Within DFT-PBEsol, Na2AgAsS4 [Pmn2_1] (with the lattice vectors of AgCu2AsS4) is found to have a harmonic mean of the directional hole effective masses of 0.611 m₀.

Within DFT (LDA), Cu2SrSiSe4 [I222] is found to have a harmonic mean of the directional hole effective masses of 0.368 m₀.

monoclinic WMgO4 (-0.5% equibiaxial strain in (001)) was studied in DFT-r2SCAN (remark: doubtful), where its harmonic mean of the directional hole effective masses equals 4.086 m₀.

Within DFT (LDA), YF3 [Pmmn] (remark: doubtful) is found to have a harmonic mean of the directional hole effective masses of 1.783 m₀.

BaMoO4 [I41/amd] was studied in DFT-r2SCAN (remark: doubtful), where its harmonic mean of the directional hole effective masses equals 2.715 m₀.

Within rVV10, Sb4TeSe3Cl4 [P3m1] (biaxially strained by -2.4% in the (0001) plane, cell otherwise fixed) is found to have a harmonic mean of the directional hole effective masses of 0.483 m₀, a strain energy per atom of 8.928 meV per atom and a half-trace of the in-plane stress tensor (compression negative) of -2.143 GPa.

TiPbBa2O6 [Fm-3m] (biaxially strained by +3% in the (001) plane, cell otherwise fixed) was studied in DFT-PBEsol (remark: doubtful), where its harmonic mean of the directional hole effective masses equals 1.239 m₀.

Zr2HfS3Se3 [Cm] was studied in HLE16, where its harmonic mean of the directional hole effective masses equals 0.466 m₀.

CS14 [R-3m] was studied in optB88-vdW, where its harmonic mean of the directional hole effective masses equals 3.103 m₀.

Within DFT-PBEsol, Al4In3P4As3 [R3m] is found to have a harmonic mean of the directional hole effective masses of 0.204 m₀.

Ga4Se3S [Cm] was studied in SCAN, where its harmonic mean of the directional hole effective masses equals 0.348 m₀.

S2As2O9 [P2_1/c] was studied in optB88-vdW, where its harmonic mean of the directional hole effective masses equals 2.931 m₀.

Bi4Pt4Ti3 [I-42m] was studied in DFT (LDA) (remark: doubtful: the gap is so narrow that the bands may be inverted), where its harmonic mean of the directional hole effective masses equals 0.570 m₀.

ZrCdSi2O7 [C2] was studied in BEEF-vdW, where its harmonic mean of the directional hole effective masses equals 2.677 m₀.

CH4N2Se [P2_12_12] (3 GPa) was studied in rVV10, where its harmonic mean of the directional hole effective masses equals 0.880 m₀.

Within DFT-PBEsol, LuAlLa2O6 [Pm] (uniaxial [001] strain of -1%) (remark: doubtful) is found to have a harmonic mean of the directional hole effective masses of 2.000 m₀.

Within rev-vdW-DF2, Ge4Se3Te [Pm] (-1.6% uniaxial strain along [010]) is found to have a harmonic mean of the directional hole effective masses of 0.315 m₀, a strain energy per atom of 0.978 meV per atom and a uniaxial stress (tension positive) of -0.761 GPa.

Within rev-vdW-DF2, AuC6F5 [Cmcm] (remark: doubtful) is found to have a harmonic mean of the directional hole effective masses of 0.729 m₀.

C7H9NO2S [P1] (2 GPa) was studied in TASK (remark: doubtful), where its harmonic mean of the directional hole effective masses equals 2.792 m₀.

Ag2ScAlO4 [R-3m] was studied in DFT-PBEsol (remark: doubtful), where its harmonic mean of the directional hole effective masses equals 1.033 m₀.

Li5PS4Cl2 [Amm2] was studied in DFT (LDA), where its harmonic mean of the directional hole effective masses equals 1.349 m₀.

Within DFT-r2SCAN, InLaS3 [Cmc2_1] is found to have a harmonic mean of the directional hole effective masses of 0.867 m₀.

Within DFT (LDA), NaBaTiBiO6 [F-43m] (+1% biaxial strain in the (001) plane) (remark: doubtful) is found to have a harmonic mean of the directional hole effective masses of 1.284 m₀.

Ga2MgSe2S2 [C2] (with the lattice vectors of MgAl2Se2S2) was studied in WC (remark: doubtful), where its harmonic mean of the directional hole effective masses equals 0.837 m₀.